Compound; Space group; System; Method; Remark; Surface energy relative to the bulk and H2 molecules [J/m²]
diamond cubic elemental silicon; Fd-3m; (111) facet, 15.8 Å film, hydrogen-capped; PET-OMat-S (machine-learned potential); -; 0.062
hexagonal-diamond Ge; P63/mmc; (11-20) surface, 6.0 Å film, hydrogen-capped; PET-OMAD-S (machine-learned potential); -; 0.324
diamond (carbon); -; (111) facet, 8.2 Å film, hydrogen-capped; PET-OMat-S (machine-learned potential); -; -1.000
SnSiGe2; R3m; (11-20) surface, 4.1 Å film, hydrogen-capped; PBEsol; -; 0.274
ordered Sn0.5Ge0.5; P3m1; (11-20) facet, 8.6 Å film, hydrogen-capped; LDA; doubtful: it includes the strain energy of another functional's geometry; 0.290
Si5Sn; P3m1; (11-20) facet, 8.0 Å film, hydrogen-capped; PBE; -; 0.070
ordered Si0.5Ge0.5; Amm2; (010) facet, 13.9 Å film, hydrogen-capped; r2SCAN; doubtful: it includes the strain energy of another functional's geometry; 0.223
zinc-blende carborundum; -; (110) facet, 4.6 Å film, hydrogen-capped; PBE; -; -0.114